Simulation summary

## Nb1 Pd1 Zr2 (P4/mmm, tetragonal)
HISS results
calculated energy band gap: 0.00 eV

## (001)-oriented Ge6 Mo1 Nb2 surface (C222, orthorhombic), d_slab = 20.1 Å
OFR2 results
vacuum work function: 4.10 eV